crystal & space group & system & functional & remark & result \\
\hline
amorphous Ga2O3 & - & O atom (bonded to 3 Ga; 2.55 Å from the defect) at interstitial H (charge -1; as H on metal; nearest metals Ga at 1.6 Å, Ga at 1.7 Å, Ga at 2.5 Å, Ga at 2.6 Å and Ga at 3.2 Å) & LAK on r²SCAN geometries & such values missed their lab check; a learned potential made the glass; usually not the lowest form at this charge & electric quadrupole coupling constant C_Q of the O-17 nucleus 5.97 MHz \\
monoclinic HfO2 & - & copper dopant on a hafnium site (Cu(Hf)), total magnetization (μB): 1 for q = -2, 0 for q = -3 & HISS & the host also self-traps holes; such values missed their lab check & emission bandwidth at 0 K for hole capture by a center of charge -3 0.53 eV \\
gas-phase reaction between MoO2Br2 and CH3OH yielding the addition product MoO(CH3O)(OH)Br2 & - & - & ωB97X-D3(BJ) & - & Hirshfeld charge on Mo in the product 0.86 e \\
SrAg2Ge2 & I4/mmm & r2SCAN structure & r²SCAN + SOC & - & Sharvin conductance per unit area through the (001) plane 0.547 ×10¹⁵ S/m²; Sharvin conductance per unit area through the (100) plane 0.425 ×10¹⁵ S/m²; Sharvin conductance per unit area through the (110) plane 0.429 ×10¹⁵ S/m²; Sharvin conductance per unit area through the (101) plane 0.447 ×10¹⁵ S/m²; Sharvin conductance per unit area through the (111) plane 0.437 ×10¹⁵ S/m² \\
hafnon (HfSiO4) & - & silicon-on-hafnium antisite (Si(Hf)), spin-1/2 center with charge +1 and roughly C1 symmetry & DD-PBE0 on HSE06 geometries & a lower, rearranged state exists & integrated spin density summed over all Hf sites -0.01 electrons; integrated spin density summed over all O sites 1.03 electrons; integrated spin density summed over all Si sites -0.02 electrons \\
β-Si3N4(0001) (6.0 NH2/nm², 6.0 NH/nm²) & - & surface N atom (bonded to 2 H, and to Si of the adsorbate; accepting an H bond from N, donating an H bond to N; 1.0 Å above the adsorbate-free surface's top heavy atom) beside reacted SiF2 (turned into F2H2NSi (with NH2 from the slab, on Si)), surface coverage 0.67 nm⁻² & r²SCAN ΔSCF on r²SCAN+rVV10 geometries & its lab check passed, but had no case like this; other products may be lower & N 1s core ionization energy (relative to the vacuum level of the surface with no adsorbate, calibrated using one experimental peak) 402.62 eV; N 1s chemical shift referenced to the substrate's own N 1s line 2.20 eV; ΔBE_initial(N 1s) vs. substrate peak 1.16 eV; final-state contribution to the N 1s core-level shift relative to the substrate peak 1.04 eV \\
amorphous TiO2 with 4.1 OH per nm² & - & reaction O-H* + Hf(NMe2)4 → O-Hf(NMe2)3* + HNMe2 (Hf(NMe2)4 = tetrakis(dimethylamido)hafnium) at a full inhibitor layer of aniline (bound by aniline + OH* → C6H6N* + H2O; 2.7 per nm²), less one molecule per cell,, 1.46 nm² cell, gas at 10 Pa & transition-state theory on HSE06-D3(BJ)//r²SCAN+rVV10 & not checked against measurements; from a constrained structure, not a true saddle; one patch of a glass that a learned potential made; with estimated vibrations & Arrhenius activation energy referenced to the adsorbed state at 250 °C 0.65 eV; common logarithm of the forward reaction rate coefficient (per second, from the adsorbed state) at 250 °C 6.9; common logarithm of the rate coefficient for the reverse process (per second) at 250 °C -1.1; log10 of the reaction probability per impingement at T = 250 °C 0.0 \\
Ru monomer on Mo(110) & - & unreacted adsorbed state & r²SCAN+rVV10 & this method missed its lab check & atomic binding energy to the surface, referenced to the atom in vacuum (positive if bound) 6.21 eV \\
reaction Ta((CH3)3CN)(N(CH3)2)2(NH2)* + H* → Ta((CH3)3CN)(N(CH3)2)(NH2)* + HN(CH3)2* on N-terminated ε-TaN(10-11) & - & - & rev-vdW-DF2 & this method puts whole depositions too far uphill & ΔrE for separately adsorbed species -0.44 eV \\
C2H6 on unpassivated GaN(10-10) & - & adsorbed as the whole molecule, 1.01 per square nanometre & r²SCAN+rVV10 & - & adsorption-induced deformation energy of the surface 0.01 eV; energy cost of distorting the adsorbate from its free geometry to its adsorbed geometry 0.05 eV; ΔE_int of the deformed adsorbate and slab -0.48 eV; nonlocal dispersion contribution to the adsorption energy -0.21 eV \\
alpha-quartz SiO2 & #154 & interstitial hydrogen next to a vacant silicon site (H(i)–Va(Si)), charge 0, spin 1/2, about C1 symmetry, nucleus: Si with 4 O at 1.61 to 1.62 Å, 3.11 Å from the atom with the most spin & PBEsol on HSE06 geometries & the isotropic part lacks core polarization & isotropic ²⁹Si hyperfine parameter A_iso 0.26 MHz; anisotropic part b of the silicon-29 hyperfine interaction (where A∥ = a + 2b) -0.41 MHz \\
reaction CH3C(O)CHC(CH2)O(a) → CH3C(O)CHCCH2(a) + O(a) on IrSi(011), Si termination, b < a < c axis convention & - & - & optB88-vdW//rev-vdW-DF2 & not checked against measurements & ΔrE for separately adsorbed species 0.82 eV \\